Calculated properties

When F4MoNa [P2/c] is calculated with GGA-PBE, the calculated smallest valence-to-conduction band separation at the same k-point is 1.38 eV.

We ran LDA on Cs2F6Hf [R-3] and found that its calculated smallest valence-to-conduction band separation at the same k-point is 7.41 eV.